When a sheet of CuBi (Pmma) (2 layers) is calculated with HSE06+D3(BJ) (remark: doubtful), the work function φ is 4.0 eV. We ran hybrid DFT (HSE06) on the (010) surface of Mo2P3As (Cm) (6.3 Å film) and found that its work function φ is 4.5 eV. When the La$_{4}$BBrCl$_{4}$(100) surface (#12) (slab thickness = 8.6 Å) is calculated with MS-PBEl, the work function φ is 2.6 eV. We ran r2SCAN+SOC on the TaCaGe(101) surface (#129) (slab thickness = 3.6 Å) and found that its work function φ is 2.4 eV. When a free-standing 2D crystal of Co$_{2}$AsTe$_{2}$ (#194) (4-layer stack) is calculated with r2SCAN+D3(BJ), the work function φ is 4.8 eV. We ran DFT (PBEsol) on the Nb$_\text{Ta}$ defect in a sheet of MoTaS$_{2}$Te$_{2}$ (1/6 substitution) (remark: doubtful) and found that its work function φ is 4.9 eV. When the AgHfSc(010) surface (#62) (slab thickness = 9.5 Å) is calculated with r2SCAN+D3(BJ)-ATM, the work function φ is 3.4 eV. We ran hybrid DFT (HSE06) on the Ga$_{2}$CoIr(110) surface (#123) (slab thickness = 8.3 Å) (remark: doubtful) and found that its work function φ is 4.7 eV. We ran DFT (r2SCAN) on the (110) surface of V4Mo4Cr (I4/mmm) (12.8 Å film) and found that its work function φ is 4.6 eV. When the HfScP$_{2}$(110) surface (#141) (slab thickness = 9.2 Å) is calculated with DFT (r2SCAN), the work function φ is 3.8 eV. We ran hybrid DFT (HSE06) on the NiZrGe(001) surface (#62) (slab thickness = 7.3 Å) and found that its work function φ is 3.4 eV. We ran DFT (r2SCAN) on the Cu$_{2}$Y$_{3}$(110) surface (#65) (slab thickness = 4.2 Å) and found that its work function φ is 3.0 eV. When the AlPdZr$_{2}$(110) surface (#123) (slab thickness = 8.5 Å) is calculated with hybrid DFT (HSE06), the work function φ is 3.8 eV. When the Cr$_{5}$W(110) surface (#12) (slab thickness = 11.0 Å) is calculated with DFT (r2SCAN), the work function φ is 4.1 eV. We ran DFT (PBEsol) on the Ga$_{4}$NiTi$_{5}$(110) surface (#123) (slab thickness = 5.9 Å) and found that its work function φ is 4.1 eV. When the Rh$_{4}$WMg$_{3}$(100) surface (#139) (slab thickness = 4.3 Å) is calculated with WC, the work function φ is 3.7 eV. When the Al$_{4}$AgNi$_{3}$(11$\bar{2}$0) surface (#160) (slab thickness = 4.1 Å) is calculated with DFT (PBEsol) (remark: doubtful: the cells may differ in a second way, such as a distortion that only some of them made, so their differences needn't come from the stated change), the work function φ is 4.3 eV. We ran r2SCAN+SOC on the AgAu$_{5}$Sc$_{6}$(010) surface (#65) (slab thickness = 21.5 Å) and found that its work function φ is 3.7 eV. We ran DFT (r2SCAN) on the CuScMg$_{2}$(100) surface (#139) (slab thickness = 11.1 Å) and found that its work function φ is 3.5 eV. When the (110) surface of Sc4Zr (I4/m) (10.1 Å film) is calculated with hybrid DFT (HSE06), the work function φ is 2.9 eV. When the (11-20) surface of Sc2CuGa3 (P3m1) (6.3 Å film) is calculated with DFT (r2SCAN), the work function φ is 4.2 eV. We ran EV93 on the Ni$_{2}$CoWSi$_{5}$(11$\bar{2}$0) surface (#156) (slab thickness = 3.7 Å) and found that its work function φ is 4.2 eV. We ran DFT (r2SCAN) on the AlFe$_{5}$Mn$_{2}$(100) surface (#139) (slab thickness = 3.9 Å) (remark: doubtful) and found that its work function φ is 4.5 eV. When the SnIn$_{2}$(110) surface (#12) (slab thickness = 8.4 Å) is calculated with DFT-LDA, the work function φ is 4.3 eV.